Simulation summary

r²SCAN+rVV10 predicts that the reaction CH3* + H* → CH4(g) (recombinative desorption) at neighbouring atoms of two dimers in one row (Ge-CH3 and Ge-H) on otherwise H-saturated Ge(001)(2×1) (2.56 nm² supercell) has a zero-point energy correction to the activation energy of -0.11 eV and a zero-point correction to ΔE_rxn, to the separated products of 0.01 eV.

r²SCAN+rVV10 predicts that the ligand transfer O* + TiF4 → O-TiF3* + F*, which hands F to a top Al atom (originally bonded to 3 O) on clean surface of amorphous Al2O3 (1.11 nm² supercell) (remark: one patch of a glass that a learned potential made) has a zero-point correction to the activation barrier from the adsorbed state of -0.02 eV, a ZPE correction to E_TS (referenced to separated reactants) of 0.03 eV and a zero-point energy contribution to the adsorption energy prior to reaction of 0.05 eV.

r²SCAN+rVV10 predicts that the reaction Y-O-H* + ZrCl4 → Y-O-ZrCl3* + HCl (next cycle's ligand exchange; following O-H* + YCp3 → O-Y(C5H5)2* + CpH and then O-Y(C5H5)2* + H2O → O-Y(C5H5)(OH)* + CpH and then O-Y(C5H5)(OH)* + H2O → O-Y(OH)2* + CpH; the grafted Y is bonded to three O and one OH of the surface) on (101) surface of α-cristobalite SiO2 with 4.9 Q³ silanols per nm² (cell area 1.63 nm²) (remark: a surface group had already gained or lost an atom, unlike in the equation; the starting fragment isn't quite the equation's) has a zero-point energy correction to the activation barrier from the adsorbed state of -0.09 eV, a ZPE contribution to the barrier height measured from the separated reactants of -0.03 eV and a zero-point energy correction to the reaction energy (separated reactants to separated products) of -0.07 eV.

r²SCAN+rVV10 gives the etch step (*N)SiF3 + FNO(g) → *N(NO) + SiF4(g) (FNO breaking the last Si-N back bond; once the site has reacted with 2 HF) on β-Si3N4(0001) with 6.0 NH2 and 6.0 NH per nm² (1.50 nm² cell) a ZPE correction to the activation energy from the adsorbed state of 0.02 eV, a zero-point vibrational energy (ZPVE) contribution to the transition state energy relative to isolated reactants of 0.05 eV, a zero-point contribution to the adsorption energy of the reactant of 0.03 eV and a zero-point energy correction to the reaction energy from separated reactants to separated products of 0.05 eV.

r²SCAN+rVV10 gives the etch step (*Si)3SiBr + HCl(g) → (*Si)2SiBrCl + *SiH (HCl breaking the Si-Si back bond) on Si(111):Br (1 Br per top Si) (cell area 1.15 nm²) a ZPE correction to the activation energy from the adsorbed state of -0.04 eV, a zero-point vibrational energy (ZPVE) contribution to the transition state energy relative to isolated reactants of -0.02 eV, a zero-point contribution to the adsorption energy of the reactant of 0.02 eV and a ΔZPE_rxn (separated reactants → product) of 0.07 eV.